Relaxed structures from a DFT study of HMe-amd adsorbed on Al/Ru-terminated RuAl(110)

They can include metastable forms and reference structures, such as a clean host or a free molecule. Learned potentials proposed many of the starting structures, and made any amorphous part.

A slab (Al32C4H10N2Ru32), relaxed in rev-vdW-DF2 with the first 32 atoms held:
80
Lattice="10.3674 0 0 -3.4558 9.7744 0 0 0 22.5" pbc="T T F"
Ru 0.864 1.222 6
Al 3.456 1.222 6
Ru 6.048 1.222 6
Al 8.639 1.222 6
Al 0 3.665 6
Ru 2.592 3.665 6
Al 5.184 3.665 6
Ru 7.776 3.665 6
Ru -0.864 6.109 6
Al 1.728 6.109 6
Ru 4.32 6.109 6
Al 6.912 6.109 6
Al -1.728 8.553 6
Ru 0.864 8.553 6
Al 3.456 8.553 6
Ru 6.048 8.553 6
Al 0 0 8.116
Ru 2.592 0 8.116
Al 5.184 0 8.116
Ru 7.776 0 8.116
Ru -0.864 2.444 8.116
Al 1.728 2.444 8.116
Ru 4.32 2.444 8.116
Al 6.912 2.444 8.116
Al -1.728 4.887 8.116
Ru 0.864 4.887 8.116
Al 3.456 4.887 8.116
Ru 6.048 4.887 8.116
Ru -2.592 7.331 8.116
Al 0 7.331 8.116
Ru 2.592 7.331 8.116
Al 5.184 7.331 8.116
Ru 0.852 1.231 10.208
Al 3.455 1.207 10.202
Ru 6.041 1.231 10.21
Al 8.636 1.21 10.208
Ru 7.774 3.642 10.182
Al 0.009 3.68 10.211
Ru 2.582 3.655 10.218
Al 5.18 3.673 10.215
Ru 4.296 6.129 10.2
Al 6.897 6.087 10.19
Ru 0.887 8.522 10.234
Ru 6.069 8.549 10.207
Al -1.708 8.575 10.212
Al 3.479 8.582 10.207
Ru -0.863 6.131 10.263
Al 1.708 6.076 10.275
Al 8.624 4.846 12.24
Al 0.014 0.022 12.343
Ru 2.606 0.032 12.307
Ru 7.798 0.035 12.315
Ru 4.323 2.401 12.304
Al 1.704 2.466 12.335
Al 6.902 2.461 12.343
Ru 9.489 2.45 12.29
Al 3.499 4.829 12.266
Ru 6.056 4.904 12.302
Ru 2.629 7.326 12.333
Al 5.162 7.348 12.319
Ru 7.71 7.343 12.262
Al 1.752 9.753 12.326
Al -0.041 7.385 12.449
Ru 0.936 4.927 12.522
N 0.12 6.222 14.086
C 1.388 5.748 14.432
N 2.392 6.836 14.44
H -1.927 6.386 14.55
H 3.302 6.418 14.671
C -0.995 6.01 15.018
H 1.182 8.415 15.156
H -1.151 4.951 15.281
C 2.117 7.91 15.429
H 2.936 8.639 15.378
H 0.864 3.927 15.484
H 2.571 4.38 15.596
C 1.547 4.779 15.587
H -0.822 6.597 15.937
H 2.038 7.503 16.451
H 1.355 5.268 16.562

A slab (Al32C4H10N2Ru32), relaxed in rev-vdW-DF2 with the first 32 atoms held:
80
Lattice="10.3674 0 0 -3.4558 9.7744 0 0 0 22.5" pbc="T T F"
Ru 0.864 1.222 6
Al 3.456 1.222 6
Ru 6.048 1.222 6
Al 8.639 1.222 6
Al 0 3.665 6
Ru 2.592 3.665 6
Al 5.184 3.665 6
Ru 7.776 3.665 6
Ru -0.864 6.109 6
Al 1.728 6.109 6
Ru 4.32 6.109 6
Al 6.912 6.109 6
Al -1.728 8.553 6
Ru 0.864 8.553 6
Al 3.456 8.553 6
Ru 6.048 8.553 6
Al 0 0 8.116
Ru 2.592 0 8.116
Al 5.184 0 8.116
Ru 7.776 0 8.116
Ru -0.864 2.444 8.116
Al 1.728 2.444 8.116
Ru 4.32 2.444 8.116
Al 6.912 2.444 8.116
Al -1.728 4.887 8.116
Ru 0.864 4.887 8.116
Al 3.456 4.887 8.116
Ru 6.048 4.887 8.116
Ru -2.592 7.331 8.116
Al 0 7.331 8.116
Ru 2.592 7.331 8.116
Al 5.184 7.331 8.116
Ru 0.87 1.223 10.193
Al 3.458 1.247 10.21
Ru 6.062 1.218 10.193
Al 8.631 1.218 10.217
Al -0.014 3.65 10.209
Ru 2.571 3.674 10.208
Al 5.166 3.654 10.203
Ru 7.766 3.671 10.211
Ru -0.85 6.091 10.196
Al 1.751 6.137 10.222
Al 6.925 6.117 10.209
Al -1.738 8.547 10.201
Ru 0.852 8.566 10.2
Ru 6.027 8.554 10.238
Ru 4.335 6.119 10.257
Al 3.44 8.534 10.287
Al 5.176 0.037 12.238
Al 0.036 0.004 12.286
Ru 2.588 0.013 12.286
Al 1.713 2.446 12.346
Al 6.909 2.378 12.344
Ru 9.49 2.422 12.303
Ru 4.316 2.454 12.319
Ru 6.083 4.828 12.281
Al -1.708 4.86 12.347
Ru 0.851 4.868 12.287
Al 3.446 4.891 12.301
Ru -2.508 7.303 12.292
Al 0.012 7.331 12.293
Al 5.308 7.296 12.382
Ru 4.312 9.739 12.421
Ru 2.561 7.332 12.485
N 4.742 8.265 14.015
C 3.651 7.364 14.308
N 2.39 8.005 14.555
H 2.499 9.03 14.598
H 4.908 5.715 14.889
H 6.37 9.321 14.851
H 3.186 5.44 15.218
C 3.977 6.2 15.227
C 5.507 8.731 15.189
H 1.195 6.45 15.328
H 0.472 8.074 15.376
C 1.404 7.508 15.522
H 5.887 7.883 15.784
H 4.89 9.38 15.835
H 4.123 6.539 16.27
H 1.761 7.642 16.557

A slab (Al32C4H10N2Ru32), relaxed in rev-vdW-DF2 with the first 32 atoms held:
80
Lattice="10.3674 0 0 -3.4558 9.7744 0 0 0 22.5" pbc="T T F"
Ru 0.864 1.222 6
Al 3.456 1.222 6
Ru 6.048 1.222 6
Al 8.639 1.222 6
Al 0 3.665 6
Ru 2.592 3.665 6
Al 5.184 3.665 6
Ru 7.776 3.665 6
Ru -0.864 6.109 6
Al 1.728 6.109 6
Ru 4.32 6.109 6
Al 6.912 6.109 6
Al -1.728 8.553 6
Ru 0.864 8.553 6
Al 3.456 8.553 6
Ru 6.048 8.553 6
Al 0 0 8.116
Ru 2.592 0 8.116
Al 5.184 0 8.116
Ru 7.776 0 8.116
Ru -0.864 2.444 8.116
Al 1.728 2.444 8.116
Ru 4.32 2.444 8.116
Al 6.912 2.444 8.116
Al -1.728 4.887 8.116
Ru 0.864 4.887 8.116
Al 3.456 4.887 8.116
Ru 6.048 4.887 8.116
Ru -2.592 7.331 8.116
Al 0 7.331 8.116
Ru 2.592 7.331 8.116
Al 5.184 7.331 8.116
Ru 0.87 1.236 10.239
Al 3.462 1.228 10.21
Ru 6.052 1.214 10.2
Al 8.645 1.229 10.206
Ru 2.569 3.658 10.241
Al 5.18 3.666 10.207
Ru 7.771 3.655 10.202
Ru -0.849 6.097 10.217
Al 1.724 6.111 10.215
Ru 4.325 6.117 10.193
Al 6.914 6.107 10.212
Al -1.734 8.543 10.2
Ru 6.046 8.547 10.196
Ru 0.865 8.557 10.198
Al 3.457 8.553 10.215
Al -0.005 3.677 10.285
Al 5.223 0.006 12.335
Ru 7.799 0.011 12.291
Ru 4.342 2.447 12.306
Al 6.931 2.45 12.322
Al 3.457 4.892 12.256
Ru 6.025 4.883 12.311
Al 8.582 4.9 12.272
Al -0.001 7.34 12.318
Ru 2.604 7.338 12.287
Al 5.184 7.336 12.347
Ru 7.773 7.333 12.304
Al -3.442 9.74 12.288
Ru -0.815 9.733 12.277
Al 1.786 2.378 12.415
Ru 9.505 2.434 12.38
Ru 0.773 4.975 12.545
N 0.588 2.568 14.005
C 0.379 3.946 14.346
N 1.612 4.669 14.539
H 2.43 4.042 14.556
H 0.904 0.64 14.789
C 0.558 1.625 15.141
H 8.754 3.667 15.098
H 2.681 6.322 15.248
H -1.001 5.311 15.341
C -0.717 4.251 15.351
H 0.916 6.481 15.364
C 1.751 5.785 15.486
H -0.454 1.509 15.561
H 1.248 1.961 15.938
H -0.4 3.983 16.375
H 1.789 5.417 16.525

A slab (Al32C4H10N2Ru32), relaxed in rev-vdW-DF2 with the first 32 atoms held:
80
Lattice="10.3674 0 0 -3.4558 9.7744 0 0 0 22.5" pbc="T T F"
Ru 0.864 1.222 6
Al 3.456 1.222 6
Ru 6.048 1.222 6
Al 8.639 1.222 6
Al 0 3.665 6
Ru 2.592 3.665 6
Al 5.184 3.665 6
Ru 7.776 3.665 6
Ru -0.864 6.109 6
Al 1.728 6.109 6
Ru 4.32 6.109 6
Al 6.912 6.109 6
Al -1.728 8.553 6
Ru 0.864 8.553 6
Al 3.456 8.553 6
Ru 6.048 8.553 6
Al 0 0 8.116
Ru 2.592 0 8.116
Al 5.184 0 8.116
Ru 7.776 0 8.116
Ru -0.864 2.444 8.116
Al 1.728 2.444 8.116
Ru 4.32 2.444 8.116
Al 6.912 2.444 8.116
Al -1.728 4.887 8.116
Ru 0.864 4.887 8.116
Al 3.456 4.887 8.116
Ru 6.048 4.887 8.116
Ru -2.592 7.331 8.116
Al 0 7.331 8.116
Ru 2.592 7.331 8.116
Al 5.184 7.331 8.116
Al 3.446 1.21 10.211
Ru 6.034 1.23 10.208
Al 8.624 1.198 10.214
Ru 7.782 3.647 10.203
Al 0.014 3.685 10.19
Ru 2.612 3.677 10.181
Al 5.192 3.672 10.208
Ru -0.887 6.126 10.201
Al 1.722 6.113 10.214
Ru 4.312 6.112 10.213
Al 6.896 6.084 10.21
Ru 6.078 8.542 10.229
Ru 0.867 8.566 10.221
Al 3.465 8.557 10.201
Ru 0.845 1.212 10.26
Al -1.709 8.578 10.277
Al 1.763 2.473 12.237
Al 5.147 0.016 12.336
Al 6.895 2.425 12.343
Ru 4.308 2.457 12.292
Ru 9.468 2.504 12.265
Ru 0.857 4.873 12.297
Al 3.44 4.893 12.343
Ru 6.026 4.856 12.313
Al 8.618 4.899 12.303
Ru -2.563 7.291 12.349
Al 0.066 7.31 12.276
Ru 2.632 7.344 12.306
Al 5.215 7.318 12.331
Ru 4.285 9.75 12.306
Al 10.291 0.016 12.423
Ru -0.885 9.694 12.52
N 1.057 0.268 14.06
C -1.525 9.014 14.437
H 0.134 2.106 14.51
N -2.251 7.716 14.474
H 7.16 7.909 14.798
C 0.838 1.391 14.982
H -0.684 6.372 14.955
H 1.759 1.941 15.238
H 8.035 5.772 15.246
C -1.681 6.652 15.326
H 3.405 0.445 15.43
H 0.206 8.484 15.624
C -0.565 9.263 15.582
H 0.36 1.019 15.907
H -1.609 6.968 16.38
H -1.088 9.292 16.558

A slab (Al32C4H10N2Ru32), relaxed in rev-vdW-DF2 with the first 32 atoms held:
80
Lattice="10.3674 0 0 -3.4558 9.7744 0 0 0 22.5" pbc="T T F"
Ru 0.864 1.222 6
Al 3.456 1.222 6
Ru 6.048 1.222 6
Al 8.639 1.222 6
Al 0 3.665 6
Ru 2.592 3.665 6
Al 5.184 3.665 6
Ru 7.776 3.665 6
Ru -0.864 6.109 6
Al 1.728 6.109 6
Ru 4.32 6.109 6
Al 6.912 6.109 6
Al -1.728 8.553 6
Ru 0.864 8.553 6
Al 3.456 8.553 6
Ru 6.048 8.553 6
Al 0 0 8.116
Ru 2.592 0 8.116
Al 5.184 0 8.116
Ru 7.776 0 8.116
Ru -0.864 2.444 8.116
Al 1.728 2.444 8.116
Ru 4.32 2.444 8.116
Al 6.912 2.444 8.116
Al -1.728 4.887 8.116
Ru 0.864 4.887 8.116
Al 3.456 4.887 8.116
Ru 6.048 4.887 8.116
Ru -2.592 7.331 8.116
Al 0 7.331 8.116
Ru 2.592 7.331 8.116
Al 5.184 7.331 8.116
Ru 0.882 1.217 10.193
Al 3.457 1.218 10.211
Ru 6.048 1.219 10.215
Al 8.633 1.242 10.212
Al -0.024 3.649 10.194
Ru 2.583 3.665 10.21
Al 5.172 3.655 10.223
Ru 7.753 3.675 10.204
Ru -0.846 6.119 10.25
Al 1.747 6.121 10.194
Ru 4.337 6.102 10.209
Al 6.927 6.139 10.23
Ru 0.85 8.555 10.223
Al 3.449 8.555 10.193
Ru 6.034 8.554 10.19
Al -1.736 8.543 10.284
Al 10.26 0.062 12.204
Ru 0.935 4.81 12.241
Al 1.722 2.381 12.336
Ru 4.289 2.393 12.312
Ru 9.486 2.486 12.313
Al -1.732 4.921 12.306
Al 3.513 4.851 12.349
Ru 6.072 4.889 12.302
Al 0.135 7.293 12.348
Ru 2.696 7.31 12.272
Al 5.252 7.338 12.338
Al 1.681 9.747 12.343
Ru 4.264 9.771 12.294
Al 6.888 2.45 12.357
Ru -2.582 7.423 12.529
Ru -0.912 9.731 12.471
N -1.86 8.657 14.102
H -0.027 5.983 14.438
N -0.154 7.009 14.359
C -1.597 7.306 14.424
H 0.574 0.632 14.717
C -2.621 9.419 15.116
H 1.745 7.437 15.152
H 0.563 8.767 15.275
C 0.694 7.681 15.373
H 6.82 8.906 15.414
H 6.989 6.764 15.543
H 8.286 5.569 15.581
C -2.29 6.65 15.603
H -1.982 9.565 16.005
H 0.443 7.355 16.394
H -1.944 7.05 16.574
